First-principles data

Q: What does one-shot HSE06 on r2SCAN+rVV10 orbitals and geometries give for a slab model of the tetragonal Hf0.5Zr0.5O2 (112) surface (P42/nmc, free-standing, 8 cation layers) (indexed on a 3.6 × 3.6 × 5.2 Å cell, Hf and Zr in alternate planes, with 1 × (O replaced by 2 Cl) on each face per 37 Å² cell) (remark: this method missed its lab check; it may have no barrier to the lower form; only metastable; the k-mesh can miss a band edge)?
A: The bulk-based ionization potential (IP) of the surface with higher E_vac is 10.02 eV and the E_vac − E_VBM(bulk) on the side with the lower vacuum level is 9.91 eV.

Task: estimate the r2SCAN+rVV10 result for a slab model of the orthorhombic Pca21 ZrO2 (101) surface (free-standing, 8 cation layers) (polar axis c, 1×2 cell, with 3 × (F⁻ added on the positive face and O replaced by F on the negative face) per 74 Å² cell) (remark: not checked against measurements; the k-mesh can miss a band edge).
Answer: E_vac − E_VBM at the negative polar surface 7.17 eV, electron affinity χ of the positively poled surface 3.49 eV, electron affinity (EA) on the face with negative polarisation charge 3.35 eV and theoretical band gap (counting any surface states) 3.82 eV